Calculated properties

[LDA] ZnMn (space group Pm-3m), lattice fixed to that of AgZn: N(E) within ~0.2 eV of EF = 0.881 states/eV per atom, mean magnitude of the group velocity on the Fermi surface = 3.197 10⁵ m/s, degree of spin polarisation around EF = -46.97 %, largest local spin magnetic moment μ_spin = 3.398 μB; vs measured: unstrained Mn0.50Zn0.50 (alloy, β1, CsCl type, Pm-3m): ordered moment 3.4 μB (for Mn, canted, total Mn moment, neutron diffraction)
[PBE+SOC] In4Ga2P3As3 (space group Cm) (remark: doubtful: it includes the strain energy of another functional's geometry): E_form = -0.25 eV per atom
[GFN1-xTB (tight binding)] SiGe (space group R-3m), +1.5% isotropic strain within the (0001) plane: E(ε) − E(0) = 4.967 meV/atom, mean in-plane stress σ∥ (positive = tensile) = 2.236 GPa
[PET-OMat-S (machine-learned potential)] AlWHfC (space group P-6m2): Hill shear modulus = 102.8 GPa, Young's modulus (Voigt–Reuss–Hill average) = 257.6 GPa, C11 = 289.1 GPa, C12 = 95.71 GPa, C13 = 126.3 GPa, C33 = 291.5 GPa
[PBEsol] In3Pd (space group I4/mmm): mean atomic volume = 20.4 Å³ per atom
[PET-MAD-S 1.6 (machine-learned potential)] SnGe3Si12 (space group R3m), -1.5% isotropic strain within the (0001) plane: E(ε) − E(0) = 5.561 meV/atom, mean in-plane stress σ∥ (positive = tensile) = -2.833 GPa
[r2SCAN] V2MoRu3Si3 (space group Amm2), on the lattice of Ta2MoRu3Si3: average nearest-neighbor distance = 2.477 Å, average distance from the V site to its 11 nearest neighbors = 2.801 Å
[PBEsol] L10 VIr (space group P4/mmm), +0.75% biaxial strain in the (001) plane: a = 2.741 Å, unit-cell parameter c = 3.619 Å, calculated density = 14.85 g/cm3, average nearest-neighbor distance = 2.652 Å, shortest bond length from V to its first coordination sphere = 2.652 Å, first-shell V bond distance (max.) = 2.741 Å; vs measured: unstrained VIr (tetragonally distorted CsCl type, P4/mmm): a = 2.74, c = 3.68 Å
[MACE-MPA-0 (machine-learned potential)] HgZnSSe (space group P3m1), -3.6% biaxial strain in the (10-10) plane: mean atomic volume = 24.4 Å³ per atom
[PET-OMAD-S (machine-learned potential)] HfZrRe2Si2 (space group Amm2), -0.75% uniaxial strain along [100]: mean atomic volume = 15.6 Å³ per atom
[SevenNet-l3i5 (machine-learned potential)] Ge3Si7 (space group Cm), -0.8% uniaxial strain parallel to [010]: mean atomic volume = 21.3 Å³ per atom
[SevenNet-l3i5 (machine-learned potential)] Al4Ni2Ta3 (space group C222): lowest ω_opt(Γ) (< 0 if imaginary) = -64.05 cm⁻¹
[PBE+D3(BJ)] γ-GaSe, -1.6% isotropic strain within the (0001) plane: a = 3.719 Å, unit-cell parameter c = 24.04 Å, calculated density = 5.144 g/cm3, average nearest-neighbor distance = 2.457 Å, shortest bond length from Se to its first coordination sphere = 2.466 Å, first-shell Se bond distance (max.) = 2.467 Å; vs measured: unstrained GaSe (hexagonal): density 5.03 g/cm³ (300 K); unstrained GaSe (γ (3R), R3m): a = 3.755, c = 23.91 Å
[PBE] InAuSe (space group P4/mmm): mean atomic volume = 28.9 Å³ per atom
[PW91] NiO2, free-standing 2D crystal (remark: without LO-TO splitting): highest Γ-point phonon frequency = 641 cm⁻¹
[SevenNet-l3i5 (machine-learned potential)] SnNi4Si (space group P-6m2): Hill shear modulus = 18.63 GPa, Young's modulus (Voigt–Reuss–Hill average) = 54.01 GPa, C11 = 228.4 GPa, C12 = 219.1 GPa, C13 = 104.2 GPa, C33 = 296.6 GPa
[PBEsol] AlGa3N4 (space group P3m1), +0.5% isotropic strain within the (10-10) plane: electron effective mass m* = 0.20 m₀
[PBE] layered perovskite Sr2RuO4 (space group I4/mmm), -2% uniaxial strain along [100]: unit-cell parameter c = 12.96 Å, calculated density = 5.845 g/cm3, average nearest-neighbor distance = 2.127 Å, shortest bond length from Sr to its first coordination sphere = 2.459 Å, first-shell Sr bond distance (max.) = 2.743 Å, mean transverse normal strain = 0.663 %; vs measured: unstrained Sr2RuO4 (K2NiF4 type, I4/mmm): a = 3.87, c = 12.74 Å, density 5.911 g/cm³
[PBEsol] TiWSi2 (space group Pmc2_1), +3% biaxial (001) strain at constant perpendicular cell length: average nearest-neighbor distance = 2.557 Å, shortest bond length from Ti to its first coordination sphere = 2.566 Å, first-shell Ti bond distance (max.) = 2.648 Å
[PBEsol] In3Ga4P7 (space group R3m), -3% biaxial strain in the (0001) plane: computed lowest direct bandgap = 0.766 eV
[SCAN] W2MoS6, sheet: computed lowest direct bandgap = 1.951 eV
[MACE-MPA-0 (machine-learned potential)] Re3Ir (space group I4/mmm), -1% biaxial strain in the (001) plane: mean atomic volume = 14.6 Å³ per atom
[LDA] TaLi7O6 (space group R3), +4.5% uniaxial strain parallel to [0001] (remark: doubtful): direction-averaged hole mass mh (harmonic mean) = 7.402 m₀
[LDA] MoSnCl4 (space group P2/m) (remark: doubtful: it includes the strain energy of another functional's geometry): E_form = -0.83 eV per atom